crystal, space group, functional, remark, formation energy per atom [eV per atom]
BiCaSbZn, "I4/mmm, #139", r2SCAN-L, doubtful: it includes the strain energy of another functional's geometry, -0.49
AsSbY, "P4/nmm, #129", HSE06, doubtful: it includes the strain energy of another functional's geometry, -0.88
BaHf2O6Sr, "P4/mmm, #123", SevenNet-0 (machine-learned potential), -, -3.41
PbCdSe2, P3m1, PBEsol, -, -0.40
CoMoSi, "Pnma, #62", PBEsol, -, -0.55
SbSe2, "Pa-3, #205", LDA, doubtful: it includes the strain energy of another functional's geometry, 0.00
MgNSn3, "Pm-3m, #221", r2SCAN, -, 0.53
Mn3Fe3Co2Ni2, P4mm, PET-OMat-S (machine-learned potential), -, 0.02